Sn2Pd (221) surface (space group Cmce, No. 64) by r2SCAN meta-GGA => work function 4.4 eV
Zr6RuO (space group P-1), (100) surface by r2SCAN meta-GGA => work function 3.2 eV
AuBaSi (100) surface (space group P2_13, No. 198) by r2SCAN meta-GGA => work function 2.9 eV
Mo2W2C3 (10-11) surface (space group P6_3/mmc, No. 194) by r2SCAN meta-GGA => work function 4.9 eV
ordered Ta0.5Nb0.5 (210) surface (space group P4_2/mmc, No. 131) by r2SCAN meta-GGA => work function 3.9 eV
Bi2Rh2Ba (100) surface (space group P2_1/m, No. 11) by r2SCAN+rVV10 => work function 3.7 eV
Au2Ta9 (01-18) surface (space group R-3m, No. 166) by r2SCAN meta-GGA => work function 4.3 eV
Fe2SmSi2 (105) surface (space group I4/mmm, No. 139) by r2SCAN meta-GGA => work function 3.4 eV
Sc2MoAl3 (space group R-3m), (21-31) surface by r2SCAN meta-GGA => work function 3.7 eV
BaPdSi (space group P213), (201) surface by DFT (PBEsol) => work function 3.2 eV
HfSc3Ca2O8 (010) surface (space group Pmn2_1, No. 31) by r2SCAN meta-GGA => work function 3.4 eV
Au2LuCsSb2 (0001) surface (space group P-3m1, No. 164) by r2SCAN meta-GGA => work function 0.9 eV